Crystal; Space group; Case; Theory; Remark; Site spin magnetisation (Voronoi-cell integration) [electrons]
silicon; -; Rhᵢ center, charge +1, spin 1, about Td symmetry, nucleus: Rh with 10 Si at 2.45 to 2.75 Å, part of the defect and with the most spin; DD-PBE0 on HSE06 geometries; -; 0.669
monoclinic HfO2; P21/c; F on O's site next to Sc on Hf's site, charge -1, spin 1/2, on the O site with 3 Hf at a mean 2.08 Å, about C1 symmetry, nucleus: Hf with 6 O at 2.07 to 2.28 Å and 1 F at 2.19 Å, with the most spin; PBEsol on HSE06 geometries; -; 0.218
4H-silicon carbide; -; B(Si)-Ga(Si) complex, 4H polytype, charge -1, spin 1/2, on the hexagonal site of Si and the hexagonal site of Si, about C1 symmetry, nucleus: C with 3 Si at 1.85 to 1.87 Å and 1 Ga at 1.98 Å, 3.29 Å from the atom with the most spin; r2SCAN on HSE06 geometries; -; 0.062
HZO; Pc; La(Hf)-Y(Zr) complex, polar orthorhombic phase, Hf and Zr in alternate (001) planes, charge -1, spin 1/2, about C1 symmetry, nucleus: Hf with 7 O at 2.07 to 2.20 Å, 2.13 Å from the atom with the most spin; PBEsol on HSE06 geometries; "this charge is never the stable one; the defect's images may have set the spin's place"; -0.006